ZnSiF6 (R-3) by r²SCAN => E_f -3.12 eV per atom